At the r2SCAN+rVV10 level, AsCsMn in P4/nmm, #129 shows an E_f of -0.68 eV per atom.
According to DFT-r2SCAN, Rh₃Si₂Y in P6/mmm, #191 has an E_f of -1.08 eV per atom.
According to r2SCAN+rVV10, Sn4SbTe5 in I4/m has an E_f of -0.20 eV per atom.
According to DFT-r2SCAN, O₆PdRaSe₂ in C2/c, #15 has an E_f of -1.37 eV per atom.